chalcopyrite MgSnAs2 (space group I-42d); an optimally tuned hybrid (PBE-based); tuned fraction of short-range exact exchange: 27.0 %; spread of the Wannier function used for tuning: 3.14 Å²